DFT results

According to HSEsol, AlInGa2S6 (R3) (remark: doubtful) has a calculated maximum gap around the Fermi energy of 2.244 eV and a calculated ε(lowest unoccupied) − ε(highest occupied) of 2.244 eV.
According to DFT (LDA), Sb replacing Te (next to 3 W) in WTiTe₄ (P-6m2) (1 of 16 replaced) (remark: doubtful: it includes the strain energy of another functional's geometry) has a substitutional energy of 1.09 eV.